Simulation summary

Nb7Co6 μ phase by DFT-PBEsol => DOS near EF (about ±0.4 eV) 1.072 states/eV per atom
PdCN2 in P63/mmc by DFT-r2SCAN (remark: doubtful: a missing or small moment may come from starting with too little spin, or none) => DOS near EF (about ±0.4 eV) 0.327 states/eV per atom
HfV2C2 in C2/m, ordered Immm structure by DFT-PBEsol => DOS near EF (about ±0.4 eV) 0.385 states/eV per atom
La4WSe2S in Fmmm by DFT-PBEsol => DOS near EF (about ±0.4 eV) 0.777 states/eV per atom